Simulation summary

We ran vdW-DF-C09 on CoNi5Cu4 (P4/mmm) (-2.4% uniaxial strain along [100]) and found that its maximum site-projected spin moment is 1.611 Bohr magnetons.